* vacant selenium site in free-standing monolayer WSe₂ (2H polytype) with both in-plane lattice constants expanded by 2%: DFT-HSE06 (remark: not checked against measurements) neutral defect formation energy relative to bulk Se 3.30 eV, E_f (q = 0, W-rich) 2.35 eV, E_f (q = 0, Se-rich) 3.30 eV
* N_S defect in a free-standing 2H-MoS₂ monolayer: DFT-HSE06 (remark: a lower bound, as the guest's own compounds aren't counted; not checked against measurements) E_f (q = 0, Mo-rich, μ_N from N₂ gas) 0.81 eV, E_f (q = 0, S-rich, μ_N from N₂ gas) 2.27 eV
* adatom of W on free-standing monolayer WS2 (2H) under 2% biaxial compression: rev-vdW-DF2 (remark: the same atoms are lower as another defect; not checked against measurements) E^f[D^0] with bcc W as the W reservoir 7.16 eV, E_f (q = 0, W-rich) 7.16 eV, E_f (q = 0, S-rich) 9.61 eV